First-principles data

[HSE06] CuAu-ordered In0.5Ga0.5Sb: calculated min. direct gap = 0.40 eV, calculated E_g (with SOC) = 0.14 eV; vs expt.: In0.5Ga0.5Sb (alloy, F-43m): band gap = 0.34 eV
[HSE06] Sr4Bi2Te (I-42d): calculated min. direct gap = 1.52 eV
[r2SCAN+rVV10] GeSi2S6 (I-42d): formation energy per atom = -0.6 eV atom⁻¹
[HSE06] PbHg2I6 (C2/m): calculated min. direct gap = 2.37 eV, calculated E_g (with SOC) = 2.05 eV